SrPd2Ge2 (space group No. 129) by DFT-r2SCAN => plasma energy ħω_p 5.06 eV, Fermi velocity vF (rms) 6.52 ×10⁵ m/s, resistivity–mean free path product (ρλ) 12.8 ×10⁻¹⁶ Ω m², lowest free-carrier plasma energy 3.14 eV, maximum plasma frequency 5.78 eV, product of resistivity and electron mean free path along the most favourable axis 9.65 ×10⁻¹⁶ Ω m²
SrCa2YAu4 (space group No. 166) by DFT-r2SCAN => plasma energy ħω_p 4.81 eV, Fermi velocity vF (rms) 5.91 ×10⁵ m/s, resistivity–mean free path product (ρλ) 13.3 ×10⁻¹⁶ Ω m², lowest free-carrier plasma energy 4.39 eV, maximum plasma frequency 5.01 eV, product of resistivity and electron mean free path along the most favourable axis 12.3 ×10⁻¹⁶ Ω m²